First-principles data

Q: What does r2SCAN+U shifted to the HSE06 gap give for Mg2NiSbO6 (space group P21/m)?
A: The calculated absorption threshold measured from the band-gap energy is 0.32 eV, the optical absorption edge at 10 μm⁻¹ (direct transitions only) is 2.15 eV, the α at 589 nm (direct transitions only) is 7.4 per μm and the theoretical maximum power conversion efficiency of a 0.5 μm thick solar cell from direct absorption is 22.1 %.

Q: What does r2SCAN meta-GGA give for As1 O3 Sc1 (space group C2/c)?
A: The mean Bader basin volume V_Bader of Sc is 8.8 Å3, the mean Bader basin volume V_Bader of As is 15.9 Å3 and the mean Bader basin volume V_Bader of O is 14.5 Å3.

Q: What does r2SCAN+rVV10 give for P1 Sr1 (space group P-62m)?
A: The G is 29.8 GPa, the elastic modulus (E) is 74.6 GPa, the Poisson's ratio is 0.25, the density ρ is 3.50 g/cm^3, the bulk modulus B is 49.7 GPa and the A_U is 0.06.

Q: What does r2SCAN+rVV10 give for Cr1 Na3 Pu2 Te6 (space group C2/m)?
A: The occupation n_3d per Cr atom is 4.7, the normalized first moment of the occupied Cr 3d projected density of states about the VBM is -2.55 eV, the occupation n_6d per Pu atom is 2.1, the occupation n_5f per Pu atom is 5.4, the normalized first moment of the occupied Pu 5f projected density of states about the VBM is -1.15 eV and the occupation n_5s per Te atom is 1.7.